DFT results

1. ScF3(100) at its fivefold site, top Sc atom (originally bonded to 5 F) carrying 2 py (py = pyridine), 1.62 nm² cell: r2SCAN+rVV10 (remark: a state may be metastable) Bader charge of the Sc atom 2.25 e, total Bader charge of the ligands 0.19 e, outward displacement of the Sc atom 0.29 Å, length of the Sc atom's shortest bond to the surface 2.01 Å, number of the Sc atom's remaining bonds to the surface 5